Simulation summary

r²SCAN+rVV10 gives the reaction WCl4* → WCl3* + Cl* (further dissociation; following WCl5 → WCl4* + Cl*; the grafted W is bonded to four Ta of the surface) on clean (110) surface of Ta (1.23 nm² slab cell) (remark: the starting surface has a lower form) a Bader atomic charge Q(W) of the reacting atom in the transition-state structure of 0.32 e and a Bader atomic charge Q(Cl) of the reacting atom in the transition-state structure of -0.71 e.